MgF2(110), ligand transfer F* + AlCl(CH3)2 → Cl* + AlF(CH3)2, which hands Cl to a top Mg atom (originally bonded to 5 F), 1.58 nm² cell; r2SCAN+rVV10 (remark: the ligand ends on another atom); Cl-Mg distance in the product between the atoms that were meant to bond: 3.78 Å